DFT results

An In atom (bonded to 6 O; 3.86 Å from the defect) at an O vacancy holding two H (charge 0; as two H on metals; the missing O was bonded to 3 Ga; nearest metals Ga at 1.9 Å, Ga at 2.3 Å, Ga at 2.7 Å, Ga at 3.0 Å and Ga at 3.3 Å) in amorphous In-Ga oxide (In:Ga = 1:2) was studied in LAK on r2SCAN geometries (remark: such values missed their lab check, which had only other elements; a learned potential made the glass; includes a lasting rearrangement of the glass), where its ¹¹⁵In NMR quadrupolar coupling parameter C_Q equals 203 MHz.

Within LAK on r2SCAN geometries, an O atom (bonded to 2 In and 2 Zn; 3.11 Å from the defect) at an O vacancy with one H 2.6 Å away (charge -1; as H on metal; the missing O was bonded to 2 In and 2 Zn; the metals nearest to the vacant site are Zn at 1.6 Å, In at 1.9 Å, In at 2.1 Å, Zn at 2.5 Å and Zn at 3.5 Å) in amorphous In-Ga-Zn oxide (In:Ga:Zn = 2:1:1) (remark: such values missed their lab check; a learned potential made the glass; metals trap two of the electrons, and in HSE06 such forms are almost never as stable as charge +1) is found to have a NQCC C_Q for ¹⁷O of -3.18 MHz.

An In atom (neighbours O at 2.11, 2.12, 2.17, 2.19, 2.21 and 2.25 Å; nearest metal In at 3.05 Å; 3.69 Å from the defect) at an O vacancy (charge +2; the missing O was bonded to 2 In and 2 Ga; nearest metals In at 1.8 Å, Ga at 2.1 Å, In at 2.2 Å, Ga at 2.6 Å and Ga at 3.4 Å) in a-InGaO (In:Ga = 2:1) was studied in r2SCAN ΔSCF (remark: not checked against measurements; a learned potential made the glass; includes a lasting rearrangement of the glass; without the cell's charged background, about 0.2 eV higher per unit of positive charge), where its In 3d BE shift vs. mean In BE of the defect-free film equals -0.62 eV.

A C atom (bonded to H, 2 C and Hf; one of 10 alike) of intact adsorbed HfCp2Cl2 on dried amorphous SiO2, with strained, exposed Si and 1.4 free OH per nm² (coverage 0.69 per nm²) was studied in PBEsol ΔSCF on r2SCAN+rVV10 geometries (remark: not checked against measurements; one small patch, and a learned potential made the glass; the surface is metastable, as it has a lower form), where its core-level C 1s binding-energy shift (relative to C bonded to H, 2 C and Hf in gaseous HfCp2Cl2) equals 0.52 eV.

Within harmonic transition-state theory on rev-vdW-DF2, surface AlH(CH3)2 splitting into AlH(CH3) and CH3, all adsorbed, on Al/Rh-terminated RhAl(110) precovered with 5.9 Cl per nm² (periodic surface cell of 1.01 square nanometres) (remark: this method missed its lab check on clean surfaces' barriers; the layer rearranges into a higher form than its reference, and a lower one may exist; no saddle, and the path may rise further) is found to have a log10 of the backward rate constant in site⁻¹ s⁻¹ at 300 °C and unit coverages of 8.2 and a common logarithm of the reaction probability per surface collision from the gas phase at 300 °C, layer blocking not included of 0.0.

chlorine transfer to the surface (SiCl4* → SiCl3* + Cl*) on Si-terminated C54-TiSi2(111) with an initial F adatom density of 13.2 nm⁻² (periodic surface cell of 1.36 square nanometres) was studied in RPBE//rev-vdW-DF2 (remark: the surface itself rearranges; the layer rearranges into a lower form than its reference; the layer has a lower arrangement that the search missed; the barrier may be too high, as the path starts above the reactants' lowest state; counts from the reactant's rearranged layer; the top may be too high, as its layer is in a higher form than the reactant's; the search may have missed a lower arrangement of the layer; may include a further rebuilding of the surface; the layer is metastable; the reactant is unbound in this method, so this means little), where its activation energy from the adsorbed reactant equals 3.76 eV.

Within r2SCAN+rVV10, the reaction HI(g) → I(surface) + 1/2 H2(g) on initially unpassivated ruthenium (0001) surface with iodine adsorbed to an areal density of 4.0 atoms/nm² (in-plane supercell area: 0.76 nm2) (remark: this method missed its lab check) is found to have an average ΔE of reaction over the coverage range from zero to the present coverage of -2.74 eV.

Co(CH2CHCH2)(CO)3 adsorbed on Si-terminated CoSi2(111) precovered with 8.1 H per nm² (periodic surface cell of 1.49 square nanometres) was studied in RPBE//rev-vdW-DF2 (remark: the same calculation in rev-vdW-DF2 missed its lab check on clean surfaces; the layer has a lower arrangement that the search missed), where its adsorption energy ΔE_ads (exothermic negative) equals 0.35 eV.

Within DD-RSH-CAM, Pb on As's site in alpha-As2Te3 [C2/m] (on the 4i site with 3 Te neighbours at a mean 2.67 Å) is found to have a shortest Pb–Te bond length, q = +1 of 3.06 angstrom, an off-center displacement of Pb (charge state +1) of 0.82 angstrom, a shortest Pb–Te bond length, q = -1 of 3.01 angstrom and an off-center displacement of Pb (charge state -1) of 0.52 angstrom.

Within HISS + one-dimensional multiphonon theory with HSE06 coupling, a vanadium-for-Al substitution in rhombohedral perovskite lanthanum aluminate (total magnetization (μB): 0 for q = +2, 1 for q = +1) (remark: the carrier changes its orbital on the way; depends on where the coupling is taken; such values missed their lab check badly, and real capture can be far faster) is found to have a hole capture cross-section σp at room temperature via direct multiphonon emission, defect charge q = +1 before capture of 2.1e-20 cm².

Within r2SCAN, O-doped Ge (Fd-3m, 3.4×10²⁰ cm⁻³, 0.781 at.% substitutional O) (periodic array of neutral dopants, at the undoped r2SCAN lattice, site symmetry mm2) (remark: another form is close in energy, and other methods may prefer it) is found to have a direction-averaged linear strain of the lattice at zero stress of -0.137 % and a Δa/a per unit doping concentration of -4.00 Å^3.

A surface O atom (bonded to 3 Zr, and to Zr of the adsorbate; 0.9 Å below the adsorbate-free surface's top heavy atom) beside the adsorbed product of the step O-H* + O-Zr(C5H5)(NMe2)2* → (O)2Zr(C5H5)(NMe2)* + HNMe2 (earlier: ZrCp(NMe2)3 binds at O-H and loses NMe2 as HNMe2) on (-111)-oriented monoclinic ZrO2 after surface hydroxylation (4.5 × 10¹⁴ OH/cm² in bridging sites) (adsorbed at a surface density of 0.75 × 10¹⁴ per cm²) was studied in HSE06 ΔSCF on r2SCAN+rVV10 geometries (remark: its lab check passed, but had no case like this; the product may have lower forms), where its EB(O 1s) (adsorbate-free surface E_vac = 0, calibrated to one experimental line) equals 534.35 eV and its O 1s chemical shift referenced to the substrate's own O 1s line equals -0.28 eV.

Within r2SCAN+rVV10, the reaction Al(hfac)3* → Al vacancy + Al(hfac)3(g) at a top Al atom (originally bonded to 6 F) on α-AlF3(01-12) at its sixfold site (1.92 nm² cell) (remark: not checked against measurements; a state may be metastable) is found to have an energy change on desorption of the etch product of 3.86 eV.

Within rev-vdW-DF2, subsurface interstitial F beneath the Mo/Si-terminated tetragonal MoSi2(110) surface (1.9 F/nm², most stable site at a depth of 2.15–4.3 Å) (remark: metastable, as a structure with a displaced host atom lies over 1 eV lower) is found to have a vertical position of F above the clean surface's outermost atoms of -2.86 angstrom, a shortest F–Si distance of 1.79 angstrom, a shortest F–Mo distance of 2.15 angstrom and a Bader net atomic charge Q(F) of -0.93 e.

The Sc_Hf defect in HZO [#7] (polar orthorhombic phase, Hf and Zr in alternate (001) planes, charge 0, spin 1/2, about C1 symmetry, nucleus: O with 1 Hf at 2.02 Å, 1 Zr at 2.12 Å and 1 Sc at 2.16 Å, 2.69 Å from the atom with the most spin) was studied in PBEsol on HSE06 geometries (remark: a lower, rearranged state exists; the sign means little, as η is near 1), where its eQV_zz/h at the ¹⁷O nucleus equals -0.21 MHz.

Within r2SCAN+rVV10, a w-AlN(0001) parallel-plate capacitor (RhAl(110) plates, shorted, V = 0) (8 cation planes thick, CsCl-type RhAl strained to fit the film, abrupt single-domain model, polarized from bottom to top, with one N vacancy in the outermost layer at the bottom interface, one per 83 Å², neutral cell, planes counted from the interface that the polarization points away from) (remark: not checked against measurements; the electrode is strained by up to 6.4%; an electrode reconstructed) is found to have an avg. cation Bader charge, cation plane no. 1 of 2.34 e, an avg. cation Bader charge, cation plane no. 2 of 2.40 e, an avg. cation Bader charge, cation plane no. 3 of 2.40 e, an avg. cation Bader charge, cation plane no. 4 of 2.40 e, an avg. cation Bader charge, cation plane no. 5 of 2.40 e and an avg. cation Bader charge, cation plane no. 6 of 2.40 e.

a Si vacancy with added 3 H near the interface of Si2N2O on Si(001) (3.5 Å into the Si from interface 1) was studied in HSE06 (remark: one site in one model; this method missed its lab check), where its 29Si isotropic hyperfine interaction at the main spin-bearing atom, charge state +2 equals -244.8 MHz.

Within r2SCAN, the Cd_Si defect in β-silicon nitride (defect charge of -2) is found to have an off-centre shift of cadmium relative to the lattice site of 0.11 angstrom.

Within RPBE ΔSCF on r2SCAN+rVV10 geometries, an O atom (bonded to C and Si, and to Ti of the surface; O-C 1.41 Å, O-Si 1.83 Å, O-surface Ti 2.07 Å; one of 2 alike) of intact adsorbed Si(nPr)(OMe)3 on bare TiN(100) (coverage 0.56 per nm²) (remark: its lab check passed, but had no case like this; the hole is probably overscreened in this small cell) is found to have an O 1s binding energy (referenced to the Fermi level, calibrated to one measured line) of 532.63 eV.

Vacancy-mediated Au diffusion in cubic AlOs [#221] (replacing osmium, with an osmium-site vacancy as its partner) was studied in r2SCAN (remark: not checked against measurements), where its impurity–vacancy binding energy (positive if attractive) equals 0.28 eV.

A freestanding (010) thin film (t = 2.43 nm) of orthorhombic hafnium disilicide [#63] (16 atomic layers thick, Si surface and Hf subsurface layers on each side, 2.10 Å apart before relaxation) was studied in r2SCAN (remark: this method missed its lab check on elements' work functions), where its Φ equals 5.33 eV.

An O atom (bonded to 1 In and 2 Zn; 2.79 Å from the defect) at interstitial H (charge -1; as H on metal; nearest metals Ga at 1.6 Å, In at 2.2 Å, Zn at 2.6 Å, Zn at 2.7 Å and Ga at 3.6 Å) in non-crystalline In–Ga–Zn oxide with [In]:[Ga]:[Zn] = 1:1:2 was studied in r2SCAN (remark: not checked against measurements; a learned potential made the glass; usually not the lowest form at this charge; includes a lasting rearrangement of the glass; without the cell's charged background, about 0.2 eV higher per unit of positive charge; with the core hole its sign may differ), where its O 1s XPS binding energy shift (initial-state approximation) referenced to the mean of all O sites in the defect-free film equals -0.56 eV and its O 1s binding energy shift in the initial-state approximation, relative to the same atom without the defect equals -0.07 eV.

Within PBEsol ΔSCF on r2SCAN+rVV10 geometries, a surface Ga atom (bonded to 3 O, and to N of the adsorbate; 0.2 Å below the adsorbate-free surface's top heavy atom; one of 3 alike) beside intact adsorbed HfCp(NMe2)3 on pristine (010) facet of β-phase Ga2O3 (adsorbed at a surface density of 0.73 × 10¹⁴ per cm²) (remark: its lab check passed, but had no case like this; the surface is metastable, as it has a lower form; partly dissociated, with a bond stretched by over 18%; its calibration, in a metal, may not carry over; a bond of the surface opens) is found to have an EB(Ga 2p3/2) (adsorbate-free surface E_vac = 0, calibrated to one experimental line) of 1122.77 eV.

Within r2SCAN + T-matrix and Boltzmann transport, the Cu_Ga defect in gallium antimonide (charge state -2, free-carrier scattering neglected, defect concentration 1 × 10²⁰ cm⁻³) (remark: this method missed its lab check on dopants that give free carriers; the defect's scattering is probably a little low) is found to have a mean phonon scattering rate at 0.5 THz due solely to defect-induced IFC changes of 0.028 ns⁻¹, a mean phonon scattering rate at 1 THz due solely to defect-induced IFC changes of 0.67 ns⁻¹, a mean phonon scattering rate at 1.5 THz due solely to defect-induced IFC changes of 5.7 ns⁻¹, a mean phonon scattering rate at 2 THz due solely to defect-induced IFC changes of 12 ns⁻¹ and a mean phonon scattering rate at 3 THz due solely to defect-induced IFC changes of 0.80 ns⁻¹.